formula  symmetry  system  theory  remark  result
SnSi11 (tin silicide)  C222  +1.5% equibiaxial strain in (001), other strain components zero  r2SCAN  -  density of states within about 0.4 eV of the Fermi level 0.345 states/eV per atom; mean in-plane stress, positive in tension 3.406 GPa
Sr2Cu3InO7 (strontium copper indium oxide)  Pmmm  -  r2SCAN  -  density of states within about 0.4 eV of the Fermi level 0.208 states/eV per atom
Mn-Al compound MnAl  Pm-3m  -  PBE  not the ground state; doubtful  density of states within about 0.4 eV of the Fermi level 1.714 states/eV per atom
spinel Ti2LiO4  -  (001) in-plane biaxial strain of -0.75%  AM05  -  density of states within about 0.4 eV of the Fermi level 0.331 states/eV per atom
YSc2N3  P-3m1  -  LDA (VWN)  -  density of states within about 0.4 eV of the Fermi level 0.043 states/eV per atom
NbW3O8 (niobium tungsten oxide)  Cmmm  +1.5% strain applied along the [001] axis  PBEsol  doubtful: the cells may differ in a second way, such as a distortion that only some of them made, so their differences needn't come from the stated change  density of states within about 0.4 eV of the Fermi level 0.383 states/eV per atom; energy relative to the unstrained cell 27.61 meV/atom; uniaxial stress, positive in tension 5.858 GPa
GeSi5C5Sn  Pm  (001) in-plane biaxial strain of +2%  PBEsol  -  density of states within about 0.4 eV of the Fermi level 0.105 states/eV per atom; energy relative to the unstrained cell 10.22 meV/atom; mean in-plane stress, positive in tension 6.518 GPa
CoZnO2 (cobalt zinc oxide)  P3m1  ordered P3m1 structure with 17% unlike-atom pairs  PBE  doubtful  density of states within about 0.4 eV of the Fermi level 0.464 states/eV per atom; spin polarisation near the Fermi level -66.59 %